Calculated properties

orthorhombic BaPa2VN5 [Immm] | r2SCAN | magnetic moment per atom 0.00 μB/atom
Hf7Ge3O20 [P1] | r2SCAN | volume per atom 11.1 Å³ per atom
trigonal LiLuMgAs2 [P3m1] | r2SCAN | magnetic moment per atom 0.00 μB/atom
D022 NbPd3 [I4/mmm] | PBE | ΔH_f -0.44 eV/atom
CsLiSn2S5 [P1] | r2SCAN | ΔH_f -0.86 eV/atom
trigonal Sr2MgS3 [P-3m1] | r²SCAN+rVV10 | ΔH_f -2.16 eV/atom
cubic Cs2BiNpO6 [Fm-3m] | r2SCAN | magnetic moment per atom 0.00 μB/atom
cubic TlCrF3 | r2SCAN | ΔH_f -2.40 eV/atom
monoclinic potassium tetrafluoropalladate(II) (K2PdF4) [C2/m] | r2SCAN | density 3.60 g/cm^3 | energy relative to competing phases -30 meV atom⁻¹ | cohesive energy per atom 3.72 eV/atom
rhombohedral LiCu3Si [R3m] | r2SCAN | ΔH_f -0.13 eV/atom
tetragonal LiMn2AsN [P4/mmm] | r2SCAN | current spin polarization along the optimal direction 9 % | maximum altermagnetic spin splitting 2.29 eV | mean altermagnetic spin-splitting energy ⟨ΔE⟩ 0.601 eV | energy by which the lowest altermagnetic ordering is favored over its best non-AM competitor 80.8 meV per magnetic atom
V(OH)2 [P-3m1] | r²SCAN+rVV10 | density 3.51 g/cm^3 | energy relative to competing phases 140 meV atom⁻¹ | cohesive energy per atom 4.61 eV/atom
orthorhombic Sc3Fe4AlGe [I212121] | r2SCAN | ΔH_f -0.35 eV/atom
Cs2TaVBr6 [P-3m1] | r²SCAN+U+rVV10 | largest atom-resolved magnetic moment 2.42 μB | saturation magnetization 0.00 T
monoclinic TlCu(SO4)(OH) [P21/m] | r²SCAN+rVV10 | largest atom-resolved magnetic moment 0.70 μB | saturation magnetization 0.00 T | magnetic energy difference ΔE = E_other − E_FM (lowest-energy other order) -1 meV per magnetic atom
tetragonal Na2SrAsH [P4/mbm] | HSE06 | theoretical band-gap energy 1.05 eV
monoclinic Na4Ca3Pb2O9 [C2/m] | r2SCAN | ΔH_f -2.03 eV/atom
orthorhombic LaSeBr [Pbca] | DD-r²SCANH with spin-orbit coupling | theoretical band-gap energy 3.69 eV
orthorhombic Nb5Si2B [Fmmm] | PBE | volume per atom 15.3 Å³ per atom
delta-zirconium dihydride [Fm-3m] | r2SCAN | ΔH_f -0.63 eV/atom [experiment: ZrH2 (I4/mmm): formation enthalpy = -40.4 kcal/mol (single crystal, 298.15 K)]
trigonal Cs2LiIrCl6 [P-3m1] | r²SCAN+rVV10 | ΔH_f -1.75 eV/atom
wurtzite-stannite Cu2CdGeS4 [Pmn21] | PBE | ΔH_f -0.42 eV/atom
tetragonal HfNF [P4/nmm] | vdW-DF-cx | ΔH_f -2.62 eV/atom
orthorhombic Rb2NiP2 [Ibam] | r2SCAN | density 3.36 g/cm^3 | energy relative to competing phases 234 meV atom⁻¹ | cohesive energy per atom 2.92 eV/atom | total DOS at the Fermi energy 0.70 per eV per atom